| Crystal | Space group | System | Functional | Remark | Result | experimental value |
|---|---|---|---|---|---|---|
| ordered Sr₀.₂₅Ca₀.₇₅O | Pm3̄m, #221 | Ca-on-Sr antisite (Ca_Sr), at the chemical potential limit most favorable to the defect | r²SCAN with HSE06 band edges | Its formation energy is below zero at every Fermi level, so either the crystal takes up this defect in bulk, or a competing phase that would limit it isn't listed | formation energy in the 0 charge state with the Fermi level at the valence band maximum -0.40 eV | - |
| (001)-oriented InAsO₄·H₂O surface | P1̄, #2 | top layer O, then O and InH | r2SCAN | - | Δz of surface O (positive away from the slab center) -0.09 Å | - |
| CdGa4Sb4S | R3m | (01-120) surface, ending in Ga4Sb4 over CdS, from the bulk band edges | r²SCAN+rVV10 | - | ionization potential 4.69 eV | - |
| titanium oxide (Ti₆O) | P3̄1m, #162 | (0001) surface plane, top layer 3 Ti, then 3 Ti | r2SCAN | - | E_vac − E_F 4.55 eV | - |
| zinc-blende ZnSe | F-43m | N on Se's site | HSE06 | - | acceptor level (0/−) above E_v 0.11 eV; acceptor level (0/−) below E_c 2.31 eV | ZnSe (F-43m): defect level above the valence band = 92 meV, or 0.092 eV (for N, acceptor, approximate), defect level above the valence band = 103 meV (for N, acceptor, ion-implanted, photoluminescence) |
| CaZnSi | P63/mmc | Ca migration by the interstitial mechanism, path: the easiest that leads in all three directions | r²SCAN on a learned potential's paths | - | 3D migration barrier 2.25 eV | - |
| hafnium oxide (HfO₂) | Pca2₁, #29 | Zr atom occupying a Hf lattice site paired with a La atom occupying a Hf lattice site (Zr_Hf–La_Hf) | HSE06 | the host may rearrange around La_Hf–Zr_Hf(+2); shallow levels aren't counted | most positive stable net charge 2 e | - |
| Cs5BiMo4O16 | C2/c | interstitial H | r²SCAN with HSE06 band edges | - | donor level (+/0) above E_v 3.07 eV; donor level (+/0) below E_c 1.80 eV | - |